Simulation summary

N on O's site next to Si on Hf's site in HfZrO4 (Pc) (polar orthorhombic phase, Hf and Zr in alternate (001) planes, charge +2, at a 4-fold site of O, C1 symmetry, atom: the defect's N, with 1 O, 1 Si and 1 Zr as neighbours) was studied in r²SCAN, where its largest wavenumber from the one-atom partial Hessian (rest of the lattice frozen) equals 783 cm⁻¹, its Einstein wavenumber along the intermediate principal axis (all other atoms fixed) equals 668 cm⁻¹ and its ν̃_E (softest axis, all other atoms fixed) equals 360 cm⁻¹.
Within r²SCAN, B on Ga's site next to a vacancy of Ga in wurtzite GaN (P63mc) (charge 0, C1 symmetry, atom: the defect's B, with 4 N as neighbours) (remark: the ground state's spin is unsure) is found to have a largest wavenumber from the one-atom partial Hessian (rest of the lattice frozen) of 683 cm⁻¹, an Einstein wavenumber along the intermediate principal axis (all other atoms fixed) of 624 cm⁻¹ and a ν̃_E (softest axis, all other atoms fixed) of 594 cm⁻¹.